{"formula": "cubic Mo", "sg": "No. 229", "case": "substitutional palladium dopant (Pd_Mo)", "xc": "r2SCAN", "Ω_rel (supercell size: 216 sites) [Å³]": -0.6, "shortest defect–Mo distance [Å]": 2.78, "Bader net charge of the palladium atom forming the defect [e]": -0.87}